First-principles data

compound  system  method  remark  result
amorphous Ti0.7Ta0.3O2.15/4H-SiC gate stack  -  r2SCAN with hybrid band edges  a learned potential made the glass; this method failed a lab check: barrier for electrons  conduction band offset Ec(insulator) − Ec(semiconductor) -0.268 eV
ZrNi on diamond(110)  -  r2SCAN with HSE06 band edges  this method failed its lab check  n-SBH 4.30 eV; p-SBH 0.99 eV
Pnma Pd3B(001) on P21/c La2Si2O7(011)  -  r2SCAN+rVV10 with HSE06 band edges  this method failed a lab check: a barrier's change between two metals on one substrate  n-SBH 4.12 eV; p-SBH 2.83 eV
trigonal Co2AlSi2(0001)/tetragonal CaO2(001) interface  -  r2SCAN+rVV10 with HSE06 band edges  this method failed a lab check: a barrier's change between two metals on one substrate  n-SBH 1.49 eV; p-SBH 3.62 eV
P-421c Pd4Se(001) on Fm-3m BaSe(100)  -  r2SCAN+rVV10 with HSE06 band edges  this method failed a lab check: a barrier's change between two metals on one substrate  n-SBH 1.09 eV; p-SBH 1.58 eV
rhombohedral Sb(0001)/hexagonal CdSe(0001)A interface  -  r2SCAN+rVV10 with HSE06 band edges  this method failed a lab check: a barrier's change between two metals on one substrate  n-SBH 0.52 eV; p-SBH 0.93 eV
ErBi on top of InGaP2(110)  -  r2SCAN with HSE06 band edges  this method failed its lab check; 4f levels left out  n-SBH 0.59 eV; p-SBH 1.14 eV
tetragonal In(110)/tetragonal MgH2(100) interface  -  r2SCAN+rVV10 with HSE06 band edges  this method failed a lab check: a barrier's change between two metals on one substrate  n-SBH 1.48 eV; p-SBH 3.40 eV
hexagonal NiSb(10-11)/cubic BaZrO3(100) interface  -  r2SCAN+rVV10 with HSE06 band edges  this method failed a lab check: a barrier's change between two metals on one substrate  n-SBH 1.61 eV; p-SBH 3.07 eV
hexagonal TaB2(0001)/orthorhombic PdF4(100) interface  -  r2SCAN+rVV10 with HSE06 band edges  this method failed a lab check: a barrier's change between two metals on one substrate  n-SBH 1.51 eV; p-SBH 1.45 eV
Pd2As on top of Si(110)  -  r2SCAN with HSE06 band edges  this method failed its lab check  n-SBH 0.63 eV; p-SBH 0.49 eV
C in place of Ge or Si at the interface of NiSi0.5Ge0.5(10-1) on Si0.5Ge0.5(111)  1.88×10¹⁴ per cm²  DFT (r2SCAN)  another sort of site lies lower; a nearly equal site gives another shift; an idealized interface; this method failed its lab check  n-type Schottky barrier ΦBn 0.52 eV; Schottky barrier height for holes 0.08 eV
Ta2B on top of β-Ga2O3(100)  -  r2SCAN with HSE06 band edges  this method failed its lab check  n-SBH 0.36 eV; p-SBH 3.83 eV
amorphous Al0.6Zr0.4O1.7/Ge gate stack  -  r2SCAN with hybrid band edges  a learned potential made the glass; this method failed its lab check  conduction band offset Ec(insulator) − Ec(semiconductor) 2.967 eV; valence band offset Ev(semiconductor) − Ev(insulator) 3.052 eV
tetragonal Ta3B2(100)/tetragonal Sr2TiO4(110) interface  -  r2SCAN+rVV10 with HSE06 band edges  this method failed a lab check: a barrier's change between two metals on one substrate  n-SBH -0.01 eV; p-SBH 3.54 eV
Rh(111)–ZnWO4(010) interface  -  r2SCAN+rVV10 with HSE06 band edges  -  n-SBH 0.83 eV